DFT results

According to mBJ, HgCd2S2Se [Imm2] has a CBM effective mass of 0.18 m₀.
According to GGA-PBEsol, TiSnSiGeO7 [P1] (remark: doubtful) has a CBM effective mass of 3.12 m₀.
At the r²SCAN level, indium scandium oxide (InScO3) [R3c] shows a CBM effective mass of 0.40 m₀.
At the WC level, AlB2P2As [I-4m2] (remark: doubtful) shows a CBM effective mass of 0.38 m₀.
At the WC level, lead zinc selenide (Pb3ZnSe4) [Amm2] (remark: doubtful) shows a CBM effective mass of 0.20 m₀.
According to rSCAN, calcium lanthanum silver telluride (CaLaAgTe3) [P2_1/m] has a CBM effective mass of 0.42 m₀.
According to rVV10, Ag2TeI6 [P-31m] (remark: doubtful) has a CBM effective mass of 0.32 m₀.
At the rVV10 level, ScSb3STe5 [Pm] (remark: doubtful) shows a CBM effective mass of 0.29 m₀.